{"compound": "amorphous ternary oxide containing indium and gallium in a mole ratio of 1 to 5", "system": "O atom (neighbours Ga at 1.83 Å (which has 4 O), Ga at 1.86 Å (4 O), Ga at 1.93 Å (4 O); 2.45 Å from the defect) at interstitial H (charge -1; as H on metal; nearest metals Ga at 1.7 Å, Ga at 1.8 Å, Ga at 2.7 Å, Ga at 3.2 Å and Ga at 3.2 Å)", "method": "LAK on r2SCAN geometries", "remark": "such values missed their lab check; a learned potential made the glass; usually not the lowest form at this charge", "quadrupole coupling C_Q of ¹⁷O [MHz]": 5.16, "field-gradient asymmetry η": 0.69}
{"compound": "Ge(100)-(2×1), with one H on each dimer atom", "system": "reaction Ge-H* + SiH2(NEt2)2 → Ge-NEt2* + SiH3(NEt2) (ligand's swap with surface hydrogen), 1.28 nm² cell", "method": "HSE06-D3(BJ)//r2SCAN+rVV10", "remark": "not checked against measurements; a lower path may exist", "activation barrier (from the adsorbed state) [eV]": 1.50, "transition-state energy (relative to the separated reactants) [eV]": 0.68, "reverse barrier (from the adsorbed products) [eV]": 0.86, "overall barrier (largest rise from any state to a later one, desorption included) [eV]": 1.50}
{"compound": "Ti diffusion along the Σ7 (321)[-111] symmetric tilt grain boundary in fcc Al", "method": "PBEsol", "remark": "the same calculation in r2SCAN missed its lab check; metastable, as the host can rebuild around the defect", "energy of the pair of substitutional Ti and a vacancy on Al sites above the most stable state of Ti there [eV]": 0.43}
{"compound": "MgZnO2 (Pmc21) with W replacing 6.25% of the Zn atoms, i.e. 1.3×10²¹ W atoms per cm³", "system": "ordered alloy, periodic array of neutral dopants, at the undoped r2SCAN lattice, site symmetry 1, no spin-orbit coupling", "method": "HSE06 on r2SCAN geometries", "remark": "not checked against measurements; another form is close in energy, and other methods may prefer it", "computed gap between the doped cell's filled and empty bands (at the sampled k-points) [eV]": 1.555}
{"compound": "aqueous cleavage of the Si-O bond of Si(OH)3-OB(OH)3⁻ (a cluster model of borosilicate glass) by HF with HCl", "system": "3 more waters included explicitly, 1 mol dm⁻³ etchant with its components already associated, proceeds associatively", "method": "PBE0-D3(BJ)/SMD//B3LYP-D4", "remark": "this method missed its lab check", "Gibbs energy barrier at 25 °C (largest rise from the reactants or any minimum reached first) [kJ/mol]": 50.8, "log10 of the Eyring rate per bond in s⁻¹ (25 °C, 1 mol/L of preassociated etchant)": 3.9}
{"compound": "*CH3CH(CH3)OH → *CH3CH(CH2)OH + *H on Rh(111) predosed with chlorine to 6.0 atoms nm⁻²", "system": "surface cell area 1.01 nm²", "method": "RPBE//rev-vdW-DF2", "remark": "any barrier to entering the layer is left out", "energy of the transition state relative to the gas-phase reactant [eV]": 1.36}
{"compound": "slab of Si(111) whose top-layer atoms are each capped with one Br", "system": "etch step (*Si)3SiBr + HF(g) → (*Si)2SiBrF + *SiH (HF breaking the Si-Si back bond), 1.15 nm² surface cell", "method": "r2SCAN+rVV10", "remark": "other bonds change too; the product probably lies well above its usual form", "length of the new Si-F bond in the product [Å]": 1.62, "length of the new Si-H bond in the product [Å]": 1.51}
{"compound": "cubic AlSb", "space_group": "No. 216", "system": "Al PKA, [0.27 -0.77 1] knock-on in a 144-atom cell at 0 K, 4-fold coordinated by Sb, launched 48° from the vector to a bonded neighbour, initial line of flight passing 1.1 Å from the Al atom 4.2 Å ahead", "method": "r2SCAN molecular dynamics", "remark": "not checked against measurements; from the kinematics of one head-on collision with a free atom", "minimum H ion energy to give the threshold recoil (for any lasting damage) [eV]": 68.6, "minimum He ion energy to give the threshold recoil (for any lasting damage) [eV]": 21.2, "minimum B ion energy to give the threshold recoil (for any lasting damage) [eV]": 11.7, "minimum F ion energy to give the threshold recoil (for any lasting damage) [eV]": 9.82, "minimum Ar ion energy to give the threshold recoil (for any lasting damage) [eV]": 9.89, "minimum As ion energy to give the threshold recoil (for any lasting damage) [eV]": 12.2}